First-principles data

formula & symmetry & system & method & result \\
\hline
Ni2Co4Fe & Cm, no. 8 & - & PBEsol+SOC & electronic density of states near the Fermi level (within about 0.4 eV) 1.228 states/eV per atom; largest atomic spin magnetic moment 2.198 Bohr magnetons; maximum on-site orbital magnetic moment (absolute value) 0.078 Bohr magnetons \\
Sr6LiMgPd6 & C2/m & - & r²SCAN & electronic density of states near the Fermi level (within about 0.4 eV) 0.408 states/eV per atom; Hill-averaged shear modulus GH 20.33 GPa; modulus of elasticity (Hill average) 53.01 GPa; Sr3MgPd3–Sr3LiPd3 mixing energy (Cmcm endmembers as reference) -1.407 meV atom⁻¹; polycrystalline Poisson's ratio ν (Hill average) 0.304; vL (polycrystal) 3.623 km s⁻¹ \\
ZnHf5Sb3 & P63/mcm, no. 193 & point defect Zn_i^0, 36 atoms per supercell & PBEsol & electronic density of states near the Fermi level (within about 0.4 eV) 0.460 states/eV per atom \\
Al6CoSi2 & P31m, no. 157 & point defect Al_Si^0, 27 atoms per supercell & optB86b-vdW & electronic density of states near the Fermi level (within about 0.4 eV) 0.264 states/eV per atom \\
AuTa5 & Cmmm, no. 65 & - & r²SCAN+SOC & electronic density of states near the Fermi level (within about 0.4 eV) 0.878 states/eV per atom \\
NiZr3Hf3Sb2 & P31m, no. 157 & point defect Ni_Hf^0, 27 atoms per supercell & HSE06 & electronic density of states near the Fermi level (within about 0.4 eV) 0.492 states/eV per atom \\
RhCa2 & I4/mcm, no. 140 & - & HISS & electronic density of states near the Fermi level (within about 0.4 eV) 0.423 states/eV per atom \\
W2NbC3 & P-6m2, no. 187 & point defect B_C (next to 6 W), 1/12 substitution & optB88-vdW & electronic density of states near the Fermi level (within about 0.4 eV) 0.466 states/eV per atom \\
AlB2-type CrB2 & P6/mmm, no. 191 & point defect P_B, 25% P doping & optB88-vdW & electronic density of states near the Fermi level (within about 0.4 eV) 0.621 states/eV per atom; spin polarisation of the electronic states near the Fermi level 7.50 %; total magnetization of the cell 2.486 Bohr magnetons; largest atomic spin magnetic moment 1.481 Bohr magnetons \\
Al3Zn2Y3 & Cmcm, no. 63 & point defect Y_i^0, 48 atoms per supercell & OFR2 & electronic density of states near the Fermi level (within about 0.4 eV) 0.637 states/eV per atom \\
Ba3Pt4Sn4 & I-43m & Sb substituting for Sn, 25% Sb & LDA & electronic density of states near the Fermi level (within about 0.4 eV) 0.537 states/eV per atom \\
Y6AsSb5 & C2/m, no. 12 & point defect Y_Sb^0 (site 2 of 3), 36 atoms per supercell & r²SCAN & electronic density of states near the Fermi level (within about 0.4 eV) 0.316 states/eV per atom \\
La6GeSe5 & C2/m, no. 12 & point defect P_Se (site 3 of 3), 1/15 substitution & HSE12s & electronic density of states near the Fermi level (within about 0.4 eV) 0.366 states/eV per atom \\
Ti3Nb13 & Amm2 & - & HSE06 & electronic density of states near the Fermi level (within about 0.4 eV) 1.218 states/eV per atom \\
W7Ti & P4/mmm, no. 123 & point defect O_i^0, 32 atoms per supercell & r²SCAN & electronic density of states near the Fermi level (within about 0.4 eV) 0.423 states/eV per atom \\
CrWB2(1 1 0) & I41md, no. 109 & film thickness 6.4 Å & PBEsol & electronic density of states near the Fermi level (within about 0.4 eV) 0.570 states/eV per atom \\